Computed values

Q: What does PBEsol give for alpha-calcium?
A: The unit cell dimension a is 5.455 Å, the ρ_calc is 1.639 g/cm3 and the average nearest-neighbor distance ⟨dNN⟩ is 3.858 Å.
In the lab, Ca (Fm-3m) shows a = 5.56 Å (fcc, X-ray diffraction) and a density of 1550 kg/m³ (α fcc, 298 K).

Q: What does PBEsol give for w-aluminum nitride (P = 15 GPa)?
A: The unit cell dimension a is 3.052 Å, the c-axis length is 4.857 Å, the ρ_calc is 3.474 g/cm3, the average nearest-neighbor distance ⟨dNN⟩ is 1.851 Å, the d_min(N–first shell) is 1.851 Å and the maximum first-shell N–neighbour separation r_max is 1.864 Å.
Measurements on AlN (wurtzite, P63mc) at ambient pressure find a = 3.112 Å and a density of 3.3 g/cm³ (298 K).